{"formula": "self-trapped holes (a peroxide at charge +2) in amorphous In-Ga oxide (In:Ga = 3:1)", "case": "on atoms within a few Å of an O site at the top of the valence band, originally bonded to In at 2.05 Å, In at 2.14 Å, In at 2.19 Å, Fermi level at the conduction band minimum, against the perfect film", "xc": "DD-PBE0", "remark": "a learned potential made the glass; not checked against measurements, and a related check on crystals missed; a single hole may be bound too weakly; one site in one model; a lower form of another sort isn't counted", "E^f (q = +1) [eV]": 2.27}
{"formula": "α-cristobalite SiO2(101) with 4.9 single silanols per nm²", "case": "surface O atom (bonded to H and Si, and to Al of the adsorbate; 0.2 Å above the adsorbate-free surface's top heavy atom) beside the adsorbed product of the step O-SiMe3* + Al2Me6 → O-Al2Me5* + SiMe4 (earlier: SiMe3(NMe2) binds at O-H and loses NMe2 as HNMe2), coverage 0.61 per nm²", "xc": "PBEsol ΔSCF on r2SCAN+rVV10 geometries", "remark": "its lab check passed, but had no case like this; the product may have lower forms", "O 1s XPS peak position on a binding-energy scale zeroed at the adsorbate-free surface's vacuum level and calibrated with one measured line [eV]": 539.94, "EB(O 1s) − EB(substrate O 1s) [eV]": 2.00}
{"formula": "freestanding (011)-oriented ZrO₂ thin film 8 cation layers thick, cut from the ferroelectric orthorhombic Pca2_1 phase", "case": "polar axis ∥ c, 1 (O → NH)/38 Å² on each face, +/− faces defined by as-cut P", "xc": "LDA on r2SCAN+rVV10 geometries", "remark": "not checked against measurements", "E(parent bulk) − E(monoclinic P21/c bulk) [meV per cation]": 40.1}
{"formula": "wurtzite AlN", "sg": "P63mc", "case": "Cl on N's site, neutral, Cl relaxed off the site, 1e20 defects/cm³, 300 K, relaxation-time approximation", "xc": "PBEsol (partly with r2SCAN force constants) + T-matrix and Boltzmann transport", "remark": "the same calculation in r2SCAN missed its lab check; the change in the bonds probably reaches beyond the atoms calculated", "frequency up to which the spectral thermal conductivity integrates to 50% of κ_lat [THz]": 5.1, "cutoff phonon mean free path for 50% accumulation of κ_lat [nm]": 52}
{"formula": "NH2NH adsorbed on Ir(111) precovered with 1.9 (MeCp) per nm²", "case": "1.61 nm² cell", "xc": "RPBE//rev-vdW-DF2", "remark": "the same calculation in rev-vdW-DF2 missed its lab check on clean surfaces; the clean surface's cell may differ in width", "adsorption energy penalty vs. the clean surface (positive = weaker binding) [eV]": 0.66}
{"formula": "Si", "sg": "Fd3̄m", "case": "Pt in an interstitial site at the intrinsic (111) stacking fault, q = 0", "xc": "r2SCAN (VASP)", "Bader charge of Pt at the lowest-energy site in the fault [e]": -1.4, "distance from Pt to its nearest Si neighbour at the most energetically favourable site in the fault [angstrom]": 2.401, "net atomic charge of Pt from Bader analysis, far from the fault [e]": -1.4, "shortest Pt–Si bond length far from the fault [angstrom]": 2.401, "defect relaxation volume away from the fault, in the bulk-like region [Å³]": 14.0}
{"formula": "CH2C(C)CH2O adsorbed on Ru(10-15)", "xc": "RPBE//rev-vdW-DF2", "remark": "the same calculation in rev-vdW-DF2 missed its lab check", "E_f [CH₄(g)/H₂O(g)/H₂(g) reference] [eV]": 4.62}
{"formula": "anatase TiO₂", "sg": "I4₁/amd", "case": "Cu_Ti, charge -1, spin 1, about D2d symmetry, nucleus: Cu with 6 O at 1.96 to 1.99 Å, part of the defect and with the most spin", "xc": "hybrid DFT (HSE06)", "remark": "transition-metal guests' couplings missed their lab check; the orbital term is left out, and may be large", "axial hyperfine parameter b of copper-63 (A∥ = a_iso + 2b) [MHz]": -9.03}
{"formula": "InGaZnO4", "sg": "P2/m", "case": "P on O's site, Ga and Zn ordered in rows, charge +2, spin 1/2, on the O site with 2 Ga and 2 Zn at a mean 2.03 Å, about C1 symmetry, nucleus: P with 1 O at 1.61 Å, 1 Zn at 2.30 Å and 2 Ga at 2.32 Å, part of the defect and with the most spin", "xc": "hybrid DFT (HSE06)", "remark": "this charge is never the stable one; the isotropic part lacks core polarization", "³¹P A-tensor principal component of least magnitude [MHz]": -93.3, "intermediate-magnitude principal value of the ³¹P hyperfine tensor [MHz]": -106, "strongest principal phosphorus-31 hyperfine coupling [MHz]": 528}
{"formula": "a 5-layer stack of WS2 in AbA BcB AbA BaB AcA stacking", "case": "sites lettered from the bottom, anions in capitals", "xc": "optB86b-vdW", "remark": "not checked against measurements", "vdW gap d_vdW between layers 1 and 2 from the bottom (atomic plane to atomic plane) [angstrom]": 3.067, "vdW gap d_vdW between layers 2 and 3 from the bottom (atomic plane to atomic plane) [angstrom]": 3.066, "vdW gap d_vdW between layers 3 and 4 from the bottom (atomic plane to atomic plane) [angstrom]": 3.075, "vdW gap d_vdW between layers 4 and 5 from the bottom (atomic plane to atomic plane) [angstrom]": 3.068}
{"formula": "HfO2", "sg": "Pca21", "case": "interstitial H next to interstitial O, charge 0, spin 1/2, about C1 symmetry, nucleus: Hf with 7 O at 2.02 to 2.24 Å, 2.08 Å from the atom with the most spin", "xc": "DD-PBE0 on HSE06 geometries", "remark": "this charge is never the stable one; the electron may be partly the host's own", "atomic spin population (Voronoi partitioning) [electrons]": -0.013}
{"formula": "Ta₂Be₁₇", "sg": "R3̄m", "case": "r2SCAN-relaxed structure", "xc": "hybrid DFT (HSE06)", "average Fermi velocity [×10⁵ m/s]": 7.18}
{"formula": "InGaZnO4 (R3m) with Nb on 11.1% of the Zn sites (1.4×10²¹ cm⁻³)", "case": "crystal with Ga and Zn in separate layers, periodic array of neutral dopants, at the undoped r2SCAN lattice, no spin-orbit coupling", "xc": "TASK on r2SCAN geometries", "remark": "not checked against measurements", "VBM energy of the doped crystal relative to the pristine VBM, after alignment at the host cores [eV]": -0.204, "retained spectral weight at the valence band maximum (VBM) [%]": 73, "niobium character of the valence band edge [%]": 0.5, "exchange splitting of the valence band maximum (minority minus majority spin) [eV]": 0.008, "CBM shift upon doping, with host-core alignment [eV]": -0.042, "spectral weight retained by the conduction band edge [%]": 98}
{"formula": "Σ5 (001) twist grain boundary in bcc Fe", "xc": "DFT (r2SCAN)", "remark": "not checked against measurements", "ideal brittle fracture energy of the perfect lattice on the GB planes [J/m^2]": 4.68}
{"formula": "amorphous InGaO_x (In/Ga = 1/1)", "case": "O atom (bonded to 2 In and 1 Ga at 1.82 to 2.15 Å) (the lower in coupling of 2 such), defect-free, melt-quenched sample 1", "xc": "DFT (r2SCAN)", "remark": "such values missed their lab check; a learned potential made the glass", "¹⁷O C_Q [MHz]": 4.98, "quadrupolar asymmetry parameter ηQ": 0.68}
{"formula": "CdTe", "sg": "F4̄3m", "case": "stretched along [111], otherwise unconstrained", "xc": "DFT (r2SCAN)", "bond distance r_Cd–Te (bond with the largest elongation, ε_tensile = 0%) [angstrom]": 2.838, "bond distance r_Cd–Te (bond with the largest elongation, ε_tensile = 1%) [angstrom]": 2.847, "bond distance r_Cd–Te (bond with the largest elongation, ε_tensile = 2.5%) [angstrom]": 2.863, "bond distance r_Cd–Te (bond with the largest elongation, ε_tensile = 5%) [angstrom]": 2.896, "bond distance r_Cd–Te (bond with the largest elongation, ε_tensile = 7.5%) [angstrom]": 2.934, "bond distance r_Cd–Te (bond with the largest elongation, ε_tensile = 10%) [angstrom]": 2.985}